compound & space group & method & result \\
\hline
B2 iron rhodium & #221 & r2SCAN & per-axis rms displacement of Fe atoms from equilibrium at 0 K 0.040 Å; per-axis rms displacement of Rh atoms from equilibrium at 0 K 0.034 Å \\
trigonal rubidium hexafluorozirconate & #164 & r2SCAN & per-axis rms displacement of Rb atoms from equilibrium at 0 K 0.053 Å; per-axis rms displacement of Zr atoms from equilibrium at 0 K 0.041 Å; per-axis rms displacement of F atoms from equilibrium at 0 K 0.078 Å \\
hexagonal CrV$_4$S$_8$ & #194 & r2SCAN & per-axis rms displacement of Cr atoms from equilibrium at 0 K 0.041 Å; per-axis rms displacement of V atoms from equilibrium at 0 K 0.039 Å; per-axis rms displacement of S atoms from equilibrium at 0 K 0.046 Å \\
rhombohedral Ba$_2$CoB$_6$O$_{12}$ & #148 & r2SCAN+U & per-axis rms displacement of Ba atoms from equilibrium at 0 K 0.037 Å; per-axis rms displacement of Co atoms from equilibrium at 0 K 0.042 Å; per-axis rms displacement of B atoms from equilibrium at 0 K 0.055 Å; per-axis rms displacement of O atoms from equilibrium at 0 K 0.061 Å \\
GeSi & P-6m2 & r2SCAN & per-axis rms displacement of Ge atoms from equilibrium at 0 K 0.040 Å; per-axis rms displacement of Si atoms from equilibrium at 0 K 0.048 Å \\
orthorhombic Na$_2$S·5H$_2$O & #63 & r2SCAN+rVV10 & per-axis rms displacement of Na atoms from equilibrium at 0 K 0.070 Å; per-axis rms displacement of O atoms from equilibrium at 0 K 0.079 Å; per-axis rms displacement of H atoms from equilibrium at 0 K 0.146 Å; per-axis rms displacement of S atoms from equilibrium at 0 K 0.061 Å \\
Cs2ZnCl4 & Pnma & r2SCAN+rVV10 & per-axis rms displacement of Cs atoms from equilibrium at 0 K 0.053 Å; per-axis rms displacement of Zn atoms from equilibrium at 0 K 0.052 Å; per-axis rms displacement of Cl atoms from equilibrium at 0 K 0.072 Å \\
cubic Ca$_3$Ir$_4$Si$_4$ & #217 & r2SCAN & per-axis rms displacement of Ca atoms from equilibrium at 0 K 0.058 Å; per-axis rms displacement of Ir atoms from equilibrium at 0 K 0.028 Å; per-axis rms displacement of Si atoms from equilibrium at 0 K 0.047 Å \\